Computed values

amorphous InZnO_x (In/Zn = 1/3), Zn atom (bonded to 4 O; to 5 O without the defect; 2.65 Å from the defect) at an O vacancy holding one H (charge -1; as H on metal; the missing O was bonded to 1 In and 3 Zn; nearest metals Zn at 1.5 Å, Zn at 1.7 Å, Zn at 1.8 Å, Zn at 2.6 Å and Zn at 2.9 Å) | DFT (r2SCAN) (remark: not checked against measurements; a learned potential made the glass; metals trap two of the electrons, and in HSE06 such forms are almost never as stable as charge +1; without the cell's charged background, about 0.2 eV higher per unit of positive charge; with the core hole its sign may differ) | ΔE$_B$(Zn 1s, initial state) with respect to the pristine-film Zn average: -0.16 eV | initial-state Zn 1s core-level binding energy shift relative to the same atom in the defect-free structure: 0.06 eV